r2SCAN on HSE06 geometries run on zinc-blende GaAs in F-43m, Si–N complex (Si(Ga)–N(As)), charge 0, spin 1/2, about Cs symmetry, nucleus: As with 1 Si at 2.45 Å and 3 Ga at 2.48 to 2.51 Å, 2.45 Å from the atom with the most spin, mean of 2 alike (remark: this charge is never the stable one; probably depends on the cell's size; rough, as it's sensitive to the k-mesh; the isotropic part lacks core polarization; in a test radical the isotropic part was over 25% off the all-electron value) finished: isotropic part of the ⁷⁵As hyperfine interaction = 124 MHz, ⁷⁵As anisotropic hyperfine constant b (A∥ = a + 2b) = 5.43 MHz